Simulation summary

## low-density a-InGaZnO$_{4}$ model with ρ = 5.24 g·cm⁻³, O atom (bonded to 2 In and 2 Zn; 3.38 Å from the defect) at interstitial H (charge -1; as H on metal; nearest metals Zn at 1.7 Å, Zn at 1.8 Å, Ga at 3.3 Å, In at 3.5 Å and In at 3.6 Å)
LAK on r2SCAN geometries results
remark: such values missed their lab check; a learned potential made the glass; usually not the lowest form at this charge; includes a lasting rearrangement of the glass
¹⁷O quadrupole coupling C_Q (eQV_zz/h): 4.01 MHz

## amorphous indium-zinc oxide (5:1 In:Zn), In atom (bonded to 6 O; to 5 O without the defect; 3.95 Å from the defect) at an O vacancy holding one H (charge +1; as H on metal; the missing O was bonded to 4 In; nearest metals In at 2.2 Å, In at 2.3 Å, In at 2.5 Å, In at 2.7 Å and Zn at 2.9 Å)
r2SCAN results
remark: not checked against measurements; a learned potential made the glass; without the cell's charged background, about 0.2 eV higher per unit of positive charge; with the core hole its sign may differ
initial-state indium 1s core-electron binding energy minus its mean value in the film without defects: 0.15 eV
change in the atom's initial-state In 1s binding energy on introducing the defect: -0.10 eV

## amorphous oxide with a metal composition of In:Ga:Zn = 1:3:6, Ga atom (bonded to 5 O; 3.85 Å from the defect) at interstitial H (charge +1; as a hydroxyl; nearest metals Zn at 2.4 Å, Zn at 2.5 Å, Zn at 2.5 Å, Zn at 2.6 Å and Ga at 2.8 Å)
r2SCAN results
remark: such values missed their lab check; a learned potential made the glass; the sign means little, as η is near 1
⁷¹Ga quadrupolar coupling constant C_Q: -18.5 MHz
η$_{Q}$: 0.99

## amorphous oxide with a metal composition of In:Ga:Zn = 1:2:1, O atom (bonded to 1 In and 3 Ga; to 1 In and 2 Ga without the defect; 2.47 Å from the defect) at interstitial H (charge -1; as H on metal; nearest metals Zn at 1.7 Å, Ga at 1.9 Å, Zn at 2.6 Å, Ga at 2.9 Å and In at 3.0 Å)
LAK on r2SCAN geometries results
remark: such values missed their lab check; a learned potential made the glass; usually not the lowest form at this charge; includes a lasting rearrangement of the glass
¹⁷O quadrupole coupling C_Q (eQV_zz/h): 3.42 MHz

## free-standing fluorite-type CeO$_{2}$ (Fm-3m) nanosheet with (110) faces and 8 cation layers, zero adsorbate coverage
r2SCAN+rVV10 results
remark: not checked against measurements
surface stress σ$_{s}$ parallel to the 5.43 Å side of the cell (+ tensile, − compressive): -0.63 N/m
transverse surface stress (90° to the 5.43 Å cell axis, tensile > 0): 3.52 N/m
absolute off-diagonal component of the surface stress tensor, with one axis along the 5.43 Å cell edge: 0.01 N/m

## Ru(0001) (clean surface), reaction Ru(chd)(CO)3 → Ru(chd)(CO)2* + CO* (Ru(chd)(CO)3 = tricarbonyl(1,3-cyclohexadiene)ruthenium) at a full inhibitor layer of bis(dimethylamino)dimethylsilane (bound by SiMe2(NMe2)2 → SiC6H17N2* + ½ H2; 1.9 per nm²), less one molecule per cell,, slab cell with a surface area of 1.57 nm²
r2SCAN+rVV10 results
remark: an unconfirmed saddle
q$_{B}$(reacting C, TS) from Bader charge analysis: 0.44 e

## β-Si$_{3}$N$_{4}$, As substituting for Si (As$_{\mathrm{Si}}$), As relaxed into a vacancy–As_i-like complex with q = -1, phonon–electron scattering omitted, directional avg.
r2SCAN + T-matrix and Boltzmann transport results
remark: this method missed its lab check on dopants that give free carriers; the defect's scattering is probably a little low; may not be converged in the phonon mesh; this method makes the pure crystal's conductivity far too high
phonon thermal conductivity at 300 K and a defect density of 1 × 10¹⁷ cm⁻³: 204 W/mK
lattice thermal conductivity at 300 K for a defect concentration of 1 × 10¹⁸ cm⁻³: 199 W/mK
phonon thermal conductivity at 300 K and a defect density of 1 × 10¹⁹ cm⁻³: 163 W/mK
κ$_{latt}$(300 K) at a defect concentration of 1×10²⁰ cm⁻³: 82.3 W/mK
phonon thermal conductivity at 300 K and a defect density of 1 × 10²¹ cm⁻³: 31.2 W/mK

## tetragonal MoSi$_{2}$ (space group I4/mmm, no. 139), freestanding (110) thin film (t = 1.36 nm), thickness 6 ML, temperature 300 K, current direction [1-10]
r2SCAN results
remark: not checked against measurements
width-normalized ballistic conductance at ΔE$_{F}$ = -0.2 eV: 4.20 G₀/nm
width-normalized ballistic conductance at ΔE$_{F}$ = -0.1 eV: 4.04 G₀/nm
width-normalized ballistic conductance at ΔE$_{F}$ = +0.1 eV: 7.29 G₀/nm
width-normalized ballistic conductance at ΔE$_{F}$ = +0.2 eV: 8.40 G₀/nm

## single gas-phase pair of neutral Al and Co atoms, lowest-energy state found, with respect to the isolated atoms
scalar-relativistic Hartree-Fock results
remark: not checked against measurements
interaction energy ΔE$_{int}$ at 1 Å: 58.76 eV
interaction energy ΔE$_{int}$ at 1.1 Å: 38.30 eV
interaction energy ΔE$_{int}$ at 1.2 Å: 25.67 eV
interaction energy ΔE$_{int}$ at 1.3 Å: 17.87 eV
interaction energy ΔE$_{int}$ at 1.4 Å: 12.81 eV
interaction energy ΔE$_{int}$ at 1.5 Å: 9.300 eV

## wurtzite-structure GaN containing 25 at.% zinc and 25 at.% titanium relative to total cations, zero external stress, random alloy modelled by one Ga$_{24}$Zn$_{12}$Ti$_{12}$N$_{48}$ SQS
HSE06 results
remark: not checked against measurements
k_t²: 2.6 %

## a vacancy of O at the head-to-tail 90° domain wall on (011) in polar orthorhombic (Pca21) HfO2, a twin that exchanges b and c, by the operation (a,c,b), charge +2, defect at (0.25, 0.75, 0.75) of the non-polar parent's cell, 3-fold O site, one defect per 74 Å² of wall
r2SCAN+rVV10 results
remark: not checked against measurements; the periodic cell distorts the wall's potential step; uncorrected for its images' field, which can attract the wall
absolute difference in defect energy between the two domains: 0.000 eV

## the gas-phase reaction Pb(OiPr)2 → Pb(OH)(OiPr) + propene
transition-state theory on CCSD(T)//PBE0-D3(BJ) results
remark: not checked against measurements
decadic logarithm of k∞ in s⁻¹ at a temperature of 200 °C: -15.0
decadic logarithm of k∞ in s⁻¹ at a temperature of 300 °C: -10.0
decadic logarithm of k∞ in s⁻¹ at a temperature of 400 °C: -6.5

## wurtzite GaN (space group P6$_{3}$mc, no. 186), vacancy–As defect pair (v$_{\mathrm{Ga}}$–As$_{\mathrm{N}}$), charge -2, spin 1/2, about Cs symmetry, nucleus: Ga with 4 N at 1.87 to 2.00 Å, 3.93 Å from the atom with the most spin, mean of 2 alike
r2SCAN on HSE06 geometries results
remark: the isotropic part lacks core polarization; in a test radical the isotropic part was over 25% off the all-electron value
A$_{iso}$(⁶⁹Ga): -19.6 MHz
anisotropic part (A∥ − a$_{iso}$)/2 of the ⁶⁹Ga hyperfine interaction: 1.27 MHz

## gaseous zirconium tetrabromide (ZrBr4), Br atom (bonded to Zr; one of 4 alike), single molecule in vacuum
r2SCAN on r2SCAN+rVV10 geometries results
net Bader charge of the bromine atom in the ground state: -0.54 e
Bader charge on core-ionised Br, counting the hole's positive charge: 0.14 e

## aqueous [Cd(C6H4O2)(H2O)3], distorted square pyramidal, singlet, ligand bound by 2 phenolic O; ligand, in any protonation state: catecholate
B3LYP-D4/C-PCM with no outer waters results
d(O–H) of the most positively charged hydrogen: 0.972 Å
zero-point energy correction: 413.0 kJ/mol
coordination number of Cd: 5

## N on O's site in amorphous In-Ga-Zn oxide (In:Ga:Zn = 3:2:1), at an O site originally bonded to Ga at 1.82 Å, Zn at 1.88 Å, In at 2.14 Å
DD-PBE0 results
remark: a learned potential made the glass; not checked against measurements, and a related check on crystals missed; one site in one model
O vacancy filling energy relative to ½N$_{2}$ (q = 0 empty, q = -1 filled, E$_{F}$ at the CBM, negative if exothermic): 0.50 eV
O vacancy filling energy relative to ½N$_{2}$ (q = +2 empty, q = -1 filled, E$_{F}$ at the CBM, negative if exothermic): -0.20 eV